Calculated properties

Task: estimate the r²SCAN result for D88 Zr5Si3.
Answer: r2SCAN square-wire resistivity ρ (w = 8 nm, T = 300 K, any SOC correction included) 34.0 micro-ohm cm, electron transport relaxation time τtr at 300 K (Drude model, r2SCAN, incl. any SOC correction) 16.2 fs, r2SCAN Ziman electron-phonon resistivity at 77 K, SOC-corrected where applicable 5.12 micro-ohm cm, Drude plasma frequency from r2SCAN, SOC-corrected where applicable 2.80 eV, relative temperature coefficient of the electron-phonon resistivity, d(ln ρ)/dT, at 300 K 0.374 % per K and r2SCAN electrical resistivity anisotropy ratio (max/min, including any SOC correction) 2.03

Q: What does r²SCAN give for Sc8N5 in #166?
A: The r2SCAN square-wire resistivity ρ (w = 8 nm, T = 300 K, any SOC correction included) is 36.6 micro-ohm cm, the electron mean free time in the Drude model at 300 K is 15.0 fs, the r2SCAN Ziman electron-phonon resistivity at 77 K, SOC-corrected where applicable is 1.99 micro-ohm cm, the ħω_p (r²SCAN) is 3.06 eV, the relative increase in electron-phonon resistivity with temperature at 300 K in r²SCAN (spin-orbit correction included, if any) is 0.451 % per K and the r2SCAN electrical resistivity anisotropy ratio (max/min, including any SOC correction) is 9.85.

Q: What does r²SCAN give for Sr2Ga in #62 (spin-orbit: if heavy)?
A: The r2SCAN square-wire resistivity ρ (w = 8 nm, T = 300 K, any SOC correction included) is 145.4 micro-ohm cm.

Q: What does r²SCAN give for Sr4Zn3Ge in Pmm2?
A: The r2SCAN square-wire resistivity ρ (w = 8 nm, T = 300 K, any SOC correction included) is 46.6 micro-ohm cm, the electron transport relaxation time τtr at 300 K (Drude model, r2SCAN, incl. any SOC correction) is 11.1 fs, the r2SCAN Ziman electron-phonon resistivity at 77 K, SOC-corrected where applicable is 12.82 micro-ohm cm, the Drude plasma frequency from r2SCAN, SOC-corrected where applicable is 2.69 eV, the relative increase in electron-phonon resistivity with temperature at 300 K in r²SCAN (spin-orbit correction included, if any) is 0.344 % per K and the r2SCAN electrical resistivity anisotropy ratio (max/min, including any SOC correction) is 8.19.

Task: estimate the r²SCAN result for C54 titanium digermanide in #70.
Answer: r2SCAN square-wire resistivity ρ (w = 8 nm, T = 300 K, any SOC correction included) 28.3 micro-ohm cm, electron transport relaxation time τtr at 300 K (Drude model, r2SCAN, incl. any SOC correction) 13.8 fs, r2SCAN Ziman electron-phonon resistivity at 77 K, SOC-corrected where applicable 1.75 micro-ohm cm, Drude plasma frequency from r2SCAN, SOC-corrected where applicable 5.02 eV, relative increase in electron-phonon resistivity with temperature at 300 K in r²SCAN (spin-orbit correction included, if any) 0.378 % per K and maximum-to-minimum directional resistivity ratio 1.20

Q: What does r²SCAN give for Sc3AlN2 in #194?
A: The r2SCAN square-wire resistivity ρ (w = 8 nm, T = 300 K, any SOC correction included) is 31.5 micro-ohm cm, the electron transport relaxation time τtr at 300 K (Drude model, r2SCAN, incl. any SOC correction) is 10.5 fs, the r2SCAN Ziman electron-phonon resistivity at 77 K, SOC-corrected where applicable is 4.61 micro-ohm cm, the Drude plasma frequency from r2SCAN, SOC-corrected where applicable is 3.94 eV, the relative increase in electron-phonon resistivity with temperature at 300 K in r²SCAN (spin-orbit correction included, if any) is 0.381 % per K and the r2SCAN electrical resistivity anisotropy ratio (max/min, including any SOC correction) is 11.02.

Q: What does r²SCAN give for Sr2InAl3 in #8?
A: The r2SCAN square-wire resistivity ρ (w = 8 nm, T = 300 K, any SOC correction included) is 46.0 micro-ohm cm, the electron transport relaxation time τtr at 300 K (Drude model, r2SCAN, incl. any SOC correction) is 24.2 fs, the r2SCAN Ziman electron-phonon resistivity at 77 K, SOC-corrected where applicable is 4.80 micro-ohm cm, the Drude plasma frequency from r2SCAN, SOC-corrected where applicable is 2.47 eV, the relative increase in electron-phonon resistivity with temperature at 300 K in r²SCAN (spin-orbit correction included, if any) is 0.370 % per K and the maximum-to-minimum directional resistivity ratio is 2.60.

Task: estimate the r²SCAN result for LaPd2 in Cmcm.
Answer: r2SCAN square-wire resistivity ρ (w = 8 nm, T = 300 K, any SOC correction included) 41.8 micro-ohm cm, electron mean free time in the Drude model at 300 K 14.2 fs, r2SCAN Ziman electron-phonon resistivity at 77 K, SOC-corrected where applicable 5.86 micro-ohm cm, ħω_p (r²SCAN) 3.57 eV, relative increase in electron-phonon resistivity with temperature at 300 K in r²SCAN (spin-orbit correction included, if any) 0.342 % per K and r2SCAN electrical resistivity anisotropy ratio (max/min, including any SOC correction) 2.25

Task: estimate the r²SCAN result for Nb3GaC2 in #194.
Answer: r2SCAN square-wire resistivity ρ (w = 8 nm, T = 300 K, any SOC correction included) 82.6 micro-ohm cm, electron transport relaxation time τtr at 300 K (Drude model, r2SCAN, incl. any SOC correction) 11.7 fs, r2SCAN Ziman electron-phonon resistivity at 77 K, SOC-corrected where applicable 6.23 micro-ohm cm, Drude plasma frequency from r2SCAN, SOC-corrected where applicable 2.55 eV, relative increase in electron-phonon resistivity with temperature at 300 K in r²SCAN (spin-orbit correction included, if any) 0.450 % per K and r2SCAN electrical resistivity anisotropy ratio (max/min, including any SOC correction) 1.73

Task: estimate the r²SCAN result for Y6As5 in #12.
Answer: r2SCAN square-wire resistivity ρ (w = 8 nm, T = 300 K, any SOC correction included) 66.3 micro-ohm cm, electron transport relaxation time τtr at 300 K (Drude model, r2SCAN, incl. any SOC correction) 29.7 fs, r2SCAN Ziman electron-phonon resistivity at 77 K, SOC-corrected where applicable 3.86 micro-ohm cm, Drude plasma frequency from r2SCAN, SOC-corrected where applicable 2.45 eV, relative temperature coefficient of the electron-phonon resistivity, d(ln ρ)/dT, at 300 K 0.367 % per K and r2SCAN electrical resistivity anisotropy ratio (max/min, including any SOC correction) 1.18

Q: What does r²SCAN give for TmP in Fm-3m?
A: The r2SCAN square-wire resistivity ρ (w = 8 nm, T = 300 K, any SOC correction included) is 104.3 micro-ohm cm, the electron transport relaxation time τtr at 300 K (Drude model, r2SCAN, incl. any SOC correction) is 42.2 fs, the r2SCAN Ziman electron-phonon resistivity at 77 K, SOC-corrected where applicable is 2.18 micro-ohm cm, the Drude plasma frequency from r2SCAN, SOC-corrected where applicable is 2.03 eV, the relative increase in electron-phonon resistivity with temperature at 300 K in r²SCAN (spin-orbit correction included, if any) is 0.407 % per K and the r2SCAN electrical resistivity anisotropy ratio (max/min, including any SOC correction) is 1.00.

Q: What does r²SCAN give for Zr2Nb2C3 in #12?
A: The r2SCAN square-wire resistivity ρ (w = 8 nm, T = 300 K, any SOC correction included) is 28.3 micro-ohm cm, the electron transport relaxation time τtr at 300 K (Drude model, r2SCAN, incl. any SOC correction) is 16.5 fs, the r2SCAN Ziman electron-phonon resistivity at 77 K, SOC-corrected where applicable is 1.67 micro-ohm cm, the Drude plasma frequency from r2SCAN, SOC-corrected where applicable is 3.81 eV, the relative increase in electron-phonon resistivity with temperature at 300 K in r²SCAN (spin-orbit correction included, if any) is 0.458 % per K and the r2SCAN electrical resistivity anisotropy ratio (max/min, including any SOC correction) is 2.31.

Task: estimate the r²SCAN result for Nb2CuSi2 in #12 (spin-orbit: if heavy).
Answer: r2SCAN square-wire resistivity ρ (w = 8 nm, T = 300 K, any SOC correction included) 50.2 micro-ohm cm

Task: estimate the r²SCAN result for Sc2MgO in #166.
Answer: r2SCAN square-wire resistivity ρ (w = 8 nm, T = 300 K, any SOC correction included) 66.3 micro-ohm cm, electron transport relaxation time τtr at 300 K (Drude model, r2SCAN, incl. any SOC correction) 10.3 fs, r2SCAN Ziman electron-phonon resistivity at 77 K, SOC-corrected where applicable 4.56 micro-ohm cm, Drude plasma frequency from r2SCAN, SOC-corrected where applicable 3.09 eV, relative increase in electron-phonon resistivity with temperature at 300 K in r²SCAN (spin-orbit correction included, if any) 0.406 % per K and r2SCAN electrical resistivity anisotropy ratio (max/min, including any SOC correction) 1.29

Task: estimate the r²SCAN result for hexagonal nickel nitride.
Answer: r2SCAN square-wire resistivity ρ (w = 8 nm, T = 300 K, any SOC correction included) 24.0 micro-ohm cm, electron transport relaxation time τtr at 300 K (Drude model, r2SCAN, incl. any SOC correction) 18.6 fs, r2SCAN Ziman electron-phonon resistivity at 77 K, SOC-corrected where applicable 3.72 micro-ohm cm, Drude plasma frequency from r2SCAN, SOC-corrected where applicable 3.03 eV, relative increase in electron-phonon resistivity with temperature at 300 K in r²SCAN (spin-orbit correction included, if any) 0.393 % per K and maximum-to-minimum directional resistivity ratio 2.51

Task: estimate the r²SCAN result for NaCuGe in #139.
Answer: r2SCAN square-wire resistivity ρ (w = 8 nm, T = 300 K, any SOC correction included) 14.1 micro-ohm cm, electron mean free time in the Drude model at 300 K 17.3 fs, r2SCAN Ziman electron-phonon resistivity at 77 K, SOC-corrected where applicable 2.62 micro-ohm cm, ħω_p (r²SCAN) 4.63 eV, relative increase in electron-phonon resistivity with temperature at 300 K in r²SCAN (spin-orbit correction included, if any) 0.348 % per K and r2SCAN electrical resistivity anisotropy ratio (max/min, including any SOC correction) 31.21